{"compound": "maricite sodium iron phosphate", "system": "temperature: 300 K", "method": "r2SCAN+U", "wavenumber below which vibrational modes carry 50% of the heat current [cm^-1]": 76, "wavenumber below which vibrational modes carry 90% of the heat current [cm^-1]": 253}
{"compound": "Ti7SiN8", "space_group": "Fm-3m", "system": "at 300 K", "method": "r2SCAN", "wavenumber below which vibrational modes carry 50% of the heat current [cm^-1]": 91, "wavenumber below which vibrational modes carry 90% of the heat current [cm^-1]": 172}
{"compound": "triclinic Ca2Mo3O8", "space_group": "P-1", "system": "temperature: 600 K", "method": "r2SCAN+U", "wavenumber below which vibrational modes carry 50% of the heat current [cm^-1]": 69, "wavenumber below which vibrational modes carry 90% of the heat current [cm^-1]": 197}
{"compound": "monoclinic magnesium dititanate", "space_group": "C2/c", "system": "temperature: 600 K", "method": "r2SCAN", "wavenumber below which vibrational modes carry 50% of the heat current [cm^-1]": 96, "wavenumber below which vibrational modes carry 90% of the heat current [cm^-1]": 312}